{"formula": "SiO2(101) (α-cristobalite) with a surface hydroxyl density of 4.9 nm⁻² in the form of single silanols", "case": "etch step (*O)SiF3 + HF(g) + HF(g) → *OH + HF(g) + SiF4(g) (HF breaking the last Si-O back bond, with a second HF as the proton's relay; once the site has reacted with 2 HF), periodic surface cell, 1.63 nm² in area", "xc": "HSE06-D3(BJ)//r²SCAN+rVV10", "remark": "not checked against measurements", "joint adsorption energy of both molecules prior to reaction, with negative values for bound states [eV]": -1.22, "overall reaction energy, separated reactants to separated products [eV]": -0.03, "ΔE (separated reactants → separated products, best site) [eV]": -0.11, "reaction energy with products still adsorbed, relative to the separated reactants [eV]": -0.86, "desorption energy of the two gaseous products together [eV]": 0.83}